At the r²SCAN+rVV10 level, Pnma LaFeO3(100) on Pm-3m SrTiO3(110) shows a work of separation of 2.90 J/m², a shortest distance across of 1.91 Å and an interface dipole of 0.13 eV.